Computed values

compound & space group & case & method & remark & dislocation binding energy of the defect with charge -1, positive if attractive [eV] \\
\hline
Si & Fd-3m, #227 & aluminum replacing silicon at the Shockley partial of 30° character, Burgers vector 1/6⟨112⟩, line along ⟨110⟩, glide plane (111), core structure: glide set, with its core atoms paired along the line, one defect per 15.4 Å of line & dielectric-dependent r2SCAN hybrid on r2SCAN geometries & the same calculation in r2SCAN missed its lab check & 0.35 \\